H2O2(ads) → OOH(ads) + H(ads) on acetylacetonate-covered Ir(111) (3.1 ligands/nm²), 1.61 nm² cell, acac: acetylacetonate
functional: harmonic transition-state theory on RPBE//rev-vdW-DF2
remark: the layer has a lower arrangement that the search missed; the search may have missed a lower arrangement of the layer
log10 of the forward rate constant in s⁻¹ (200 °C): 1.3
log10 of the forward rate constant in s⁻¹ (300 °C): 3.0
log10 of the forward rate constant in s⁻¹ (400 °C): 4.3

gaseous SiFClBr2, name: dibromochlorofluorosilane
functional: binary-encounter-Bethe (BEB) theory on G0W0 levels//ωB97X-D3(BJ)
remark: not checked against measurements
electron-impact ionization rate coefficient (Maxwellian electrons, kT = 2 eV): 2.5e-16 m³/s
electron-impact ionization rate coefficient (Maxwellian electrons, kT = 3 eV): 2.5e-15 m³/s
electron-impact ionization rate coefficient (Maxwellian electrons, kT = 5 eV): 1.8e-14 m³/s
electron-impact ionization rate coefficient (Maxwellian electrons, kT = 10 eV): 1e-13 m³/s

vapor-phase conversion of CuI and SiH(CH3)3 into CuH and SiI(CH3)3 by exchange of ligands
functional: ωB97X-D3(BJ)
reaction entropy at 298 K and 1 bar: -10.0 J/(mol K)
zero-point contribution to the reaction enthalpy: -8.5 kJ/mol

[Ce(SO4)(H2O)7]²⁺ complex in water, tricapped trigonal prismatic, singlet, ligand bound by 2 sulfuryl O; ligand, in any protonation state: sulfate
functional: ωB97M-V/SMD//B3LYP-D4 with 12 explicit outer waters
total intrinsic atomic orbital charge on the outer waters: 0.68 e

SiH3 adsorbed on Si-terminated CoSi2(111) precovered with 5.4 Co per nm², 1.12 nm² cell
functional: optB88-vdW//rev-vdW-DF2
remark: the same calculation in rev-vdW-DF2 missed its lab check on clean surfaces
formation energy (against SiH4(g) and H2(g)): -2.15 eV
change in adsorption energy from the clean surface (positive if weaker): -1.34 eV

diamond-cubic Ge (Fd-3m), Ir on Ge's site, neutral, 1 unpaired electron
functional: r2SCAN + T-matrix
remark: not checked against measurements; leaves out scattering by the defect's spin or reorientation
lowest resonant phonon-scattering frequency (sharp or broad, from the scattering phase shifts): 1.6 THz

bare β-Ga2O3(010), ordered monolayer of the thiol C4H10S (R-SH → RS* + H*, R = butyl, H* on a surface anion), 2.91 molecules per nm², 2 per cell
functional: rev-vdW-DF2
remark: this kind of calculation missed its lab check; such tilts were far too large
mean tilt of the tails from the surface normal: 56 degrees

an O vacancy with added 2 H near the interface of amorphous HfO2 on amorphous SiO2 (model 2), 0.3 Å into the amorphous HfO2 from interface 1
functional: r²SCAN
remark: one site in one model; a lower structure may be missing; the passivant doesn't stay bonded at the defect; includes a wider rearrangement of the stack; an unsure charge correction; not checked against measurements
binding energy (positive if bound) relative to 2 free H atoms (Fermi level at the VBM of amorphous HfO2): 8.68 eV

product-side complex on the gas-phase ligand-exchange pathway from BBr3 + AlI3 to BBr2I + AlBrI2, singlet spin state
functional: ωB97X-D3(BJ)
Al-Br distance (bond that the reaction forms): 2.25 Å
Al-Br Mayer bond order (bond that the reaction forms): 1.18

clean Ru(0001) surface, band of the symmetric C-H stretch of CH3 bonded to N (mixed with the symmetric C-H stretch of CH2 bonded to N and Ru; one mode per cell) at the reacting site after the step NMe2* → MeN=CH2* + H* (earlier: NMe2 is adsorbed alone), A_cell = 1.0 nm²
functional: GGA-PBEsol
remark: the product may have lower forms
mean length of the stretching bonds: 1.111 Å

amorphous GaZnO_x (Ga/Zn = 1/1), O atom (bonded to 2 Ga and 1 Zn; 3.94 Å from the defect) at an O vacancy (charge +2; the missing O was bonded to 2 Ga and 2 Zn; nearest metals Ga at 2.2 Å, Zn at 2.4 Å, Zn at 2.5 Å, Ga at 2.6 Å and Ga at 3.2 Å)
functional: r²SCAN
remark: not checked against measurements; a learned potential made the glass; without the cell's charged background, about 0.2 eV higher per unit of positive charge; with the core hole its sign may differ
initial-state O 1s binding-energy shift (relative to its element's mean in the defect-free film): 0.30 eV
initial-state O 1s binding-energy shift (relative to the same atom without the defect): 0.37 eV

MgO, scandium-aluminum pair (Sc_Mg–Al_Mg), charge +1, spin 1/2, about C2v symmetry, nucleus: O with 1 Al at 1.96 Å and 5 Mg at 2.10 to 2.23 Å, 4.62 Å from the atom with the most spin, mean of 2 alike
functional: r2SCAN on HSE06 geometries
quadrupole coupling eQVzz/h of ¹⁷O: -1.58 MHz
net spin on the atom (in its Voronoi cell): 0.003 electrons

amorphous InGaO_x (In/Ga = 1/5), Ga atom (bonded to 4 O; 3.00 Å from the defect) at interstitial H (charge +1; as a hydroxyl; nearest metals Ga at 2.3 Å, Ga at 2.5 Å, In at 2.5 Å, Ga at 2.6 Å and Ga at 3.0 Å)
functional: LAK on r2SCAN geometries
remark: such values missed their lab check; a learned potential made the glass
quadrupole coupling C_Q of ⁷¹Ga: 17.3 MHz

amorphous In-Ga oxide (In:Ga = 1:1), O atom (neighbours Ga at 1.91 Å (which has 5 O), In at 2.04 Å (5 O), In at 2.13 Å (6 O)), defect-free, quenched sample 6, 1 eV broadening, energy scale calibrated to ZnO's measured peak
functional: r2SCAN with half a core hole
remark: not checked against measurements; a learned potential made the glass
peak cross-section of the O K-edge absorption (1st of 2 peaks): 0.83 Mb
peak cross-section of the O K-edge absorption (2nd of 2 peaks): 1.19 Mb

single Rh-for-Ni substitution (site depth 3.8 Å) in Ni-terminated δ-Ni2Si(100), shortest axis b, longest axis c
functional: r2SCAN+rVV10 on rescaled rev-vdW-DF2 geometries
remark: the same calculation in rev-vdW-DF2 missed its lab check on pure metals; the clean slab may be magnetic
substitution energy (Rh taken from solid Rh, Ni returned to ferromagnetic solid Ni): -0.19 eV

bare GaAs(110), C atom (bonded to 3 H and Si; one of 6 alike) of intact adsorbed SiMe3(NHSiMe3), coverage 0.74 per nm²
functional: PBEsol ΔSCF on r2SCAN+rVV10 geometries
remark: not checked against measurements
core-level C 1s binding-energy shift (relative to C bonded to 3 H and Si in gaseous SiMe3(NHSiMe3)): 0.00 eV